Al<sub>3</sub>Mn<sub>2</sub>V<sub>3</sub> (Immm) | r²SCAN (remark: metallic, and in good metals electrons carry most of the heat) | ratio of bulk modulus to shear modulus: 1.31 | longitudinal speed of sound: 6.58 km s⁻¹ | shear-wave speed c<sub>s</sub>: 4.05 km s⁻¹ | average sound speed v<sub>avg</sub>: 4.47 km s⁻¹ | Debye temperature: 551 K | theoretical minimum κ<sub>L</sub>: 1.4 W m-1 K-1
PtRh<sub>2</sub>Ta (P4/mmm) | r²SCAN (remark: metallic, and in good metals electrons carry most of the heat) | ratio of bulk modulus to shear modulus: 1.92 | longitudinal speed of sound: 5.48 km s⁻¹ | shear-wave speed c<sub>s</sub>: 3.03 km s⁻¹ | average sound speed v<sub>avg</sub>: 3.38 km s⁻¹ | Debye temperature: 410 K | theoretical minimum κ<sub>L</sub>: 1.1 W m-1 K-1
PdCo<sub>4</sub>Ti<sub>5</sub> (P4/mmm) | r²SCAN (remark: metallic, and in good metals electrons carry most of the heat) | ratio of bulk modulus to shear modulus: 2.46 | longitudinal speed of sound: 5.88 km s⁻¹ | shear-wave speed c<sub>s</sub>: 3.02 km s⁻¹ | average sound speed v<sub>avg</sub>: 3.38 km s⁻¹ | Debye temperature: 420 K | theoretical minimum κ<sub>L</sub>: 1.2 W m-1 K-1
Rh4CuZnGa2 (P4/mmm) | r²SCAN (remark: metallic, and in good metals electrons carry most of the heat) | ratio of bulk modulus to shear modulus: 2.34 | longitudinal speed of sound: 5.58 km s⁻¹ | shear-wave speed c<sub>s</sub>: 2.91 km s⁻¹ | average sound speed v<sub>avg</sub>: 3.26 km s⁻¹ | Debye temperature: 410 K | theoretical minimum κ<sub>L</sub>: 1.1 W m-1 K-1
ZnCuSc (Amm2) | r²SCAN (remark: metallic, and in good metals electrons carry most of the heat) | ratio of bulk modulus to shear modulus: 1.89 | longitudinal speed of sound: 5.36 km s⁻¹ | shear-wave speed c<sub>s</sub>: 2.98 km s⁻¹ | average sound speed v<sub>avg</sub>: 3.32 km s⁻¹ | Debye temperature: 396 K | theoretical minimum κ<sub>L</sub>: 1.0 W m-1 K-1
TiZr<sub>2</sub>MnS<sub>6</sub> (R3) | r²SCAN | ratio of bulk modulus to shear modulus: 2.25 | longitudinal speed of sound: 5.77 km s⁻¹ | shear-wave speed c<sub>s</sub>: 3.05 km s⁻¹ | average sound speed v<sub>avg</sub>: 3.41 km s⁻¹ | Debye temperature: 372 K | theoretical minimum κ<sub>L</sub>: 0.89 W m-1 K-1
RhNi<sub>3</sub> (I4/mmm) | r²SCAN (remark: metallic, and in good metals electrons carry most of the heat) | ratio of bulk modulus to shear modulus: 2.17 | longitudinal speed of sound: 6.00 km s⁻¹ | shear-wave speed c<sub>s</sub>: 3.21 km s⁻¹ | average sound speed v<sub>avg</sub>: 3.58 km s⁻¹ | Debye temperature: 472 K | theoretical minimum κ<sub>L</sub>: 1.4 W m-1 K-1
CrAgTeF<sub>2</sub> (P4/mmm) | r²SCAN (remark: metallic, and in good metals electrons carry most of the heat) | ratio of bulk modulus to shear modulus: 2.05 | longitudinal speed of sound: 4.48 km s⁻¹ | shear-wave speed c<sub>s</sub>: 2.44 km s⁻¹ | average sound speed v<sub>avg</sub>: 2.72 km s⁻¹ | Debye temperature: 309 K | theoretical minimum κ<sub>L</sub>: 0.76 W m-1 K-1
Cr<sub>2</sub>VSi (Ama2) | r²SCAN (remark: metallic, and in good metals electrons carry most of the heat) | ratio of bulk modulus to shear modulus: 1.27 | longitudinal speed of sound: 7.92 km s⁻¹ | shear-wave speed c<sub>s</sub>: 4.91 km s⁻¹ | average sound speed v<sub>avg</sub>: 5.41 km s⁻¹ | Debye temperature: 709 K | theoretical minimum κ<sub>L</sub>: 1.9 W m-1 K-1
AlCo<sub>2</sub>Nd<sub>2</sub> (Immm) | r²SCAN (remark: metallic, and in good metals electrons carry most of the heat) | ratio of bulk modulus to shear modulus: 2.98 | longitudinal speed of sound: 3.87 km s⁻¹ | shear-wave speed c<sub>s</sub>: 1.86 km s⁻¹ | average sound speed v<sub>avg</sub>: 2.10 km s⁻¹ | Debye temperature: 228 K | theoretical minimum κ<sub>L</sub>: 0.56 W m-1 K-1
PdZr<sub>2</sub>Sc (I4/mmm) | r²SCAN (remark: metallic, and in good metals electrons carry most of the heat) | ratio of bulk modulus to shear modulus: 2.30 | longitudinal speed of sound: 4.86 km s⁻¹ | shear-wave speed c<sub>s</sub>: 2.55 km s⁻¹ | average sound speed v<sub>avg</sub>: 2.85 km s⁻¹ | Debye temperature: 309 K | theoretical minimum κ<sub>L</sub>: 0.74 W m-1 K-1
ordered ScAs<sub>0.2</sub>P<sub>0.8</sub> (I4/m) | r²SCAN (remark: metallic, and in good metals electrons carry most of the heat) | ratio of bulk modulus to shear modulus: 1.49 | longitudinal speed of sound: 7.19 km s⁻¹ | shear-wave speed c<sub>s</sub>: 4.28 km s⁻¹ | average sound speed v<sub>avg</sub>: 4.74 km s⁻¹ | Debye temperature: 528 K | theoretical minimum κ<sub>L</sub>: 1.2 W m-1 K-1